r2SCAN predicts that Gd2Pd2O5 in P42/m, no. 84 (evaluated at temperature T = 300 K) has a single-grain lattice thermal conductivity κ_l (a axis, 100 nm grain) of 3.3 W m-1 K-1, a κ_L along b in a single 100 nm grain of 3.3 W m-1 K-1 and a c-axis lattice thermal conductivity of a single 100 nm grain of 5.4 W m-1 K-1.
HSE06 + spin-orbit coupling predicts that holes in Sr4SeS3 in P4/mmm, no. 123 has a max. power factor/τ (T = 300 K) of 4.4 ×10¹⁰ W/(m K² s), a max. power factor/τ (T = 600 K) of 13 ×10¹⁰ W/(m K² s) and a max. power factor/τ (T = 900 K) of 29 ×10¹⁰ W/(m K² s).
r2SCAN + spin-orbit coupling gives holes in La3CuSnS7 in P63, no. 173 a Seebeck coefficient at 900 K and a carrier concentration of 1e+18 cm⁻³ of 734 μV/K, a Seebeck coefficient at 900 K and a carrier concentration of 1e+19 cm⁻³ of 535 μV/K, a Seebeck coefficient at 900 K and a carrier concentration of 1e+20 cm⁻³ of 337 μV/K and a Seebeck coefficient at 900 K and a carrier concentration of 1e+21 cm⁻³ of 142 μV/K.
r2SCAN+rVV10 predicts that Ca5TeSe4 in I4/m, no. 87 (evaluated at temperature T = 600 K) has a single-grain lattice thermal conductivity κ_l (a axis, 100 nm grain) of 2.6 W m-1 K-1, a κ_L along b in a single 100 nm grain of 2.6 W m-1 K-1 and a c-axis lattice thermal conductivity of a single 100 nm grain of 3.1 W m-1 K-1.
r2SCAN and r2SCAN+rVV10 gives MgGaAlSe4 in I-4, no. 82 a highest longitudinal-optic (LO) polar mode frequency of 398 cm-1.
r2SCAN + spin-orbit coupling predicts that electrons in RhSi3P3 in P21 has a Seebeck coefficient at 900 K and a carrier concentration of 1e+18 cm⁻³ of -721 μV/K, a Seebeck coefficient at 900 K and a carrier concentration of 1e+19 cm⁻³ of -527 μV/K, a Seebeck coefficient at 900 K and a carrier concentration of 1e+20 cm⁻³ of -330 μV/K and a Seebeck coefficient at 900 K and a carrier concentration of 1e+21 cm⁻³ of -146 μV/K.
r2SCAN + spin-orbit coupling predicts that SrBiO3 in C2/m, no. 12 (remark: The undoped crystal's own electrons and holes change the coefficient by 10 μV/K or more up to 10¹⁸ per cm³ at 600 K and up to 10¹⁹ at 900 K, and the second set's often at heavier doping and lower temperature too. Those values, of which some even have their sign reversed, hang on the gap, and on giving electrons and holes the same relaxation time. r2SCAN usually makes a gap too narrow. HSE06 gives these bands a gap of 0.97 eV) has an intrinsic electron or hole concentration at room temperature of 6.8e+14 cm⁻³, an intrinsic electron or hole concentration at 600 K of 4.1e+17 cm⁻³ and an intrinsic electron or hole concentration at 900 K of 4.6e+18 cm⁻³.
r2SCAN predicts that alpha-NaN3 has an electronic dielectric constant of 2.33, an ionic dielectric constant ε_ion of 2.31, an optical refractive index of 1.53, a birefringence δ of 0.417, a R (below E_g) of 0.044 and an electronic polarizability of 4.11 Å³ per formula unit. Experiment gives NaN3 (R-3m) an electronic permittivity of 2.2, a refractive index of 1.38 (in the basal plane) and a size of the birefringence of 0.36 (at 589 nm).